Within SevenNet-l3i5 (machine-learned potential), CoCuSn4 (11-20) (space group R-3m) (film 4.4 angstroms in thickness) is found to have a specific surface energy of 0.56 J/m2.
Within r²SCAN+D3(BJ), a neutral Hf vacancy (next to 3 Se and 3 Te) in Hf3Se4Te2 (space group C2/m) (27-atom cell, from the pure elements) is found to have a formation energy of 5.11 eV.
Within GGA-PBEsol, Fe5Si3 (space group P63/mcm) (remark: doubtful) is found to have a total magnetic moment per cell of 28.39 Bohr magnetons.
Within r²SCAN, Al substituting for Ge (site 1 of 4) in Zr5Ti5Ge6 (space group Amm2) (1 in 12) is found to have a lattice constant a of 5.365 Å, a b of 13.49 Å, a length of lattice vector c of 7.895 Å, a doped-site bond distance d_avg, averaged over the 11 nearest neighbours of 2.839 Å and a relative change in volume per atom of 0.407 %.
Within GGA-PBEsol, MgNi2Si2 (100) (space group I4/mmm) (film 5.7 angstroms in thickness) is found to have a vacuum work function of 4.52 eV.
Within PBE0, AlBNP (space group Pmc21) is found to have a computed widest band gap in the vicinity of the Fermi level of 2.282 eV and a computed gap between the highest occupied and lowest unoccupied levels of 2.282 eV.
Within r²SCAN, Pt incorporated on the Si sublattice in TaSi2 (space group P3212) (substituted fraction x = 1/18) is found to have a density of states N(E) averaged over approximately E_F ± 0.4 eV of 0.293 states/eV per atom.
A freestanding sheet of ZrSeTe (space group C2/m) (1 ML) was studied in rev-vdW-DF2, where its cleaving energy equals 0.34 J/m2.